Simulation summary

| crystal | space group | system | method | result |
|---|---|---|---|---|
| Ag5InSnSb | Pmm2 | +3% biaxial strain in the (001) plane | PBE | density of states within about 0.2 eV of the Fermi level 0.282 states/eV per atom |
| ordered Ta0.5Nb0.5C | P-6m2, hexagonal | -2.4% equibiaxial strain in (0001) | PW91 | density of states within about 0.2 eV of the Fermi level 0.775 states/eV per atom; mean Fermi velocity 3.560 10⁵ m/s; energy relative to the unstrained cell 27.03 meV/atom; mean in-plane stress, positive in tension -15.52 GPa |
| PbCdTe2 | P-6m2 | - | LDA | density of states within about 0.2 eV of the Fermi level 0.291 states/eV per atom |
| titanous chloride | - | 2D sheet | PBEsol | density of states within about 0.2 eV of the Fermi level 0.766 states/eV per atom; spin polarisation near the Fermi level 99.99 %; largest spin moment on one atom 0.827 μB |
| CaCeFe2O6 | R32 | at 2 GPa | PBEsol | density of states within about 0.2 eV of the Fermi level 0.836 states/eV per atom; spin polarisation near the Fermi level -67.88 %; largest spin moment on one atom 2.471 μB |
| TaAl2 | Fm-3m, cubic | using the MoAl2 cell parameters | PBEsol | density of states within about 0.2 eV of the Fermi level 0.970 states/eV per atom; mean Fermi velocity 4.197 10⁵ m/s |
| ZrNb2N3 | P-3m1 | on the lattice of TiNb2N3 | LDA (VWN) | density of states within about 0.2 eV of the Fermi level 0.381 states/eV per atom |
| Sr2BiTaO6 | P4/mmm, tetragonal | - | TPSS | density of states within about 0.2 eV of the Fermi level 0.092 states/eV per atom |
| BaReO3 | Pm-3m | +1% biaxial strain in the (111) plane | PBE | density of states within about 0.2 eV of the Fermi level 0.619 states/eV per atom; energy relative to the unstrained cell 2.425 meV/atom; mean in-plane stress, positive in tension 2.971 GPa |
| ordered W0.25Mo0.75 | R-3m, rhombohedral | -2.4% uniaxial deformation along [1-100] | PBE | density of states within about 0.2 eV of the Fermi level 0.583 states/eV per atom; mean Fermi velocity 7.377 10⁵ m/s; energy relative to the unstrained cell 9.538 meV/atom; uniaxial stress, positive in tension -7.946 GPa |
| La2RuAlO6 | Fm-3m, cubic | - | r2SCAN | density of states within about 0.2 eV of the Fermi level 0.310 states/eV per atom; spin polarisation near the Fermi level -98.63 %; largest spin moment on one atom 0.576 μB |
| MgSn3O4 | Cm, monoclinic | using the MgZn3O4 cell parameters | r2SCAN | density of states within about 0.2 eV of the Fermi level 0.077 states/eV per atom |